Computed values

According to r2SCAN+D3(BJ), a phosphorus substitutional on sulfur (site 1 of 3) in HfPt₂S₃Se₃ (space group P3m1, #156) (1 in 12) (remark: doubtful: the moment doesn't fit the electron count, so bands are partly filled on this k-mesh) has a theoretical gap between filled and empty levels of 0.000 eV.